Task: estimate the r2SCAN+SOC result for Sc2Co2In intermetallic (Immm).
Answer: MAE density 0.070 MJ/m³ and magneto-crystalline anisotropy energy E_MCA 0.019 meV per magnetic atom

Task: estimate the r2SCAN+SOC result for Pd12Pt3Cu (P4/mmm).
Answer: MAE density -0.063 MJ/m³ and magneto-crystalline anisotropy energy E_MCA -0.0063 meV per magnetic atom

Task: estimate the r2SCAN+SOC result for Zr2CrIn intermetallic (P4/mmm).
Answer: MAE density 0.17 MJ/m³ and magneto-crystalline anisotropy energy E_MCA 0.083 meV per magnetic atom

Q: What does r2SCAN+SOC give for NiPd4Au3 intermetallic (I4/mmm)?
A: The MAE density is 0.018 MJ/m³, the magneto-crystalline anisotropy energy E_MCA is 0.014 meV per magnetic atom and the μ₀M_spin is 0.16 T.

Q: What does r2SCAN+SOC give for Fe2Pd9Zn intermetallic (P4/mmm)?
A: The MAE density is -0.62 MJ/m³ and the magneto-crystalline anisotropy energy E_MCA is -0.33 meV per magnetic atom.

Q: What does r2SCAN+SOC give for Mn2Co2Ni2InGa (P-4m2)?
A: The MAE density is -0.011 MJ/m³ and the magneto-crystalline anisotropy energy E_MCA is -0.0011 meV per magnetic atom.

Q: What does r2SCAN+SOC give for NiPtCu intermetallic (Imm2)?
A: The MAE density is 1.86 MJ/m³, the magneto-crystalline anisotropy energy E_MCA is 0.44 meV per magnetic atom, the magnetic anisotropy field H_K is 13 T, the magnetic hardness parameter is 4.18 and the upper limit of the energy product is 27 kJ/m³.

Q: What does r2SCAN+SOC give for magnesium vanadium oxide (MgV2O4) (P-1)?
A: The MAE density is 0.21 MJ/m³ and the magneto-crystalline anisotropy energy E_MCA is 0.049 meV per magnetic atom.